{"compound": "rearranged form of bare monoclinic HfO2(001), then modified (added HCl: 5.7 per nm²)", "system": "recoil ejection of HfCl2 from the surface, kick along the outward normal to the group HfCl2 as a whole with ligands that it shared with its neighbours, which has 5 Hf-O and 1 Cl-Hf bonds to the surface and whose Hf lies 2.20 Å below the highest atom, 1.06 nm² cell at 0 K, one trajectory after a recoil of 10.75 eV, the departing fragment being the kicked atoms with any ligands that hung on them, less any that have broken away", "method": "r2SCAN molecular dynamics", "remark": "may be off, as the trajectory didn't conserve energy well", "maximum restoring force on the departing fragment [eV/Å]": 4.92, "fragment rise at F_max [Å]": 0.46}